Simulation summary

compound  space group  case  functional  remark  result
Sc2GeSiO7  Cm, #8  -  SevenNet-l3i5 (machine-learned potential)  -  lowest zone-center optical phonon frequency (negative if imaginary) 89.38 1/cm
TiNbGe2Si2  C2, #5  +1% uniaxial strain along [100]  LAK  -  computed energy gap 0.00 eV
LaB6  Pm-3m, #221  -1% biaxial strain in the (111) plane  PET-MAD-S 1.6 (machine-learned potential)  -  strain energy per atom 1.508 meV atom⁻¹; direction-averaged in-plane stress σip (positive for tension) -2.423 GPa
MnCo3B4O12  R-3, #148  -  PBE+U  -  mean atomic volume 8.9 Å^3/atom
ordered PdTe0.5Se1.5  P21, #4  -1% uniaxial strain along [001]  DFT (PBEsol)  -  unit cell dimension a 6.279 Å; b-axis length 6.275 Å; c-axis lattice parameter 6.203 Å; mass density 7.847 g cm⁻³; average nearest-neighbor distance 2.565 Å; minimum first-shell coordination distance d_min of Se 2.533 Å
HfZrSiO6  P3m1  -  vdW-DF-cx  doubtful: it includes the strain energy of another functional's geometry  enthalpy of formation -3.02 eV/atom
perovskite RbMnF3  Pm-3m  +2% biaxial strain in the (001) plane  DFT (PBEsol)  -  me* 0.47 m₀
TiTa2NbC4  Cm, #8  -  SevenNet-l3i5 (machine-learned potential)  -  lowest zone-center optical phonon frequency (negative if imaginary) 91.76 1/cm
ZrGeSiN4  Pm, #6  -  DFT (PBE)  -  Zr-site bond length averaged over the 4 nearest neighbours 2.042 Å
Tb9CoNi4Ge8  Immm, #71  -  DFT (PBE)  -  enthalpy of formation -0.73 eV/atom
IrCuAl2  P3m1, #156  -  DFT-LDA  -  N(E) within ~0.2 eV of EF 0.402 states/eV per atom; mean magnitude of the group velocity on the Fermi surface 6.483 10⁵ m/s
LiAu2  P-3m1  +3.6% biaxial strain in the (0001) plane, other dimensions held  DFT (PBEsol)  -  lowest zone-center optical phonon frequency (negative if imaginary) 36.52 1/cm